Simulation summary

| Formula | Symmetry | Method | Result |
|---|---|---|---|
| PbLaCoSbO6 | Pc | r2SCAN+U | magnetic moment 0.0 Bohr magnetons per atom |
| Ga3AlBr6 (gallium aluminum bromide) | Cmc21, no. 36 | hybrid DFT (HSE06) | computed smallest direct gap 3.61 eV; computed electronic band gap Eg with SOC included 3.47 eV |
| intermetallic Ca2PdAu3Al4 | P-4m2, no. 115 | DFT (r2SCAN) | ε″ (interband, 3 eV) 5.9; ε″ (interband, 5 eV) 5.8 |
| RbTaS3 (rubidium tantalum sulfide) | P21/m, no. 11 | r2SCAN+rVV10 | conduction-band density-of-states effective mass 1.4 m0; effective density of states in the conduction band at 300 K 4.3e+19 cm⁻³; spacing of the two lowest CBs 1.28 eV; hole effective mass 0.92 m0; valence-band density-of-states effective mass 1.8 m0; effective valence band density of states (300 K) 6.1e+19 cm⁻³ |
| C5H5CoN7O2 | P21/c, no. 14 | r2SCAN+rVV10 shifted to the HSE06 gap | index of refraction at 9° to the a-axis for a wavelength of 589 nm 1.62; index of refraction at 589 nm almost perpendicular to the ab-plane 1.97; n (E ∥ b, λ = 589 nm) 2.04 |
| Cs2CaRuH6 (cesium calcium ruthenium hydride) | P-3m1, no. 164 | DFT (r2SCAN) | heat of formation -0.4 eV per atom |
| Sr2BiRuO6 | P21/c | DFT (r2SCAN) | shear modulus G 56.7 GPa; elastic modulus 150 GPa; Poisson ratio 0.32; crystal density 6.77 g/cm³; incompressibility K 138 GPa; universal anisotropy factor AU 0.48 |
| intermetallic RhPt3Zn4 | P4/mmm, no. 123 | DFT (r2SCAN) | plasma frequency 5.63 eV; Fermi-surface rms average of vF 9.34 ×10⁵ m/s; λ × ρ0 16.2 ×10⁻¹⁶ Ω m²; minimum plasma energy ħω_p 5.33 eV; plasma frequency along the direction where it is highest 5.77 eV; ρλ along the most favorable axis 14.8 ×10⁻¹⁶ Ω m² |